Simulation summary

crystal, case, theory, remark, result
amorphous HfO2 capacitor with Ti3AlC(001) electrodes, Al atom (bonded to 1 Cl at 2.24 Å and 8 Ti at 2.66 to 3.20 Å; bonded to the added Cl; 0.3 Å into the electrode from the electrode's outer plane) at Cl on O's site (1.9 Å into the amorphous HfO2 from the electrode's outer plane) in a stack, LAK ΔSCF on r2SCAN geometries, atoms' shifts narrowly missed their lab check; one small model of the interface; the stack's own moments are left out; the frozen core made Al's shifts 12% off in test molecules, change in the same atom's Al 2p binding energy on introducing the defect -0.27 eV
bilayer of a-Al2O3 on top of a-InGa3Zn2O8, Al atom (bonded to 4 O at 1.79 to 2.11 Å and 1 N at 1.84 Å; bonded to the added N; 3.6 Å into the amorphous Al2O3 from the interface) at an O vacancy with added N (charge -1; 5.4 Å into the amorphous Al2O3 from the interface) in a stack, HSE06 ΔSCF, atoms' shifts narrowly missed their lab check; one small model of the interface; includes a wider rearrangement of the stack; the frozen core made Al's shifts 12% off in test molecules, "Al 2p core-electron binding energy shift (ΔCEBE), zeroed at the interior average of the amorphous Al2O3 film without the defect -0.21 eV"
bilayer of a-Al2O3 on top of a-SiO2, Al atom (bonded to 4 O at 1.73 to 1.85 Å; 2.3 Å from the defect's centre; 3.6 Å into the amorphous Al2O3 from the interface) at an O vacancy (charge 0; 5.2 Å into the amorphous Al2O3 from the interface) in a stack, HSE06 ΔSCF, atoms' shifts narrowly missed their lab check; one small model of the interface; the frozen core made Al's shifts 12% off in test molecules, "Al 2p core-electron binding energy shift (ΔCEBE), zeroed at the interior average of the amorphous Al2O3 film without the defect 0.02 eV"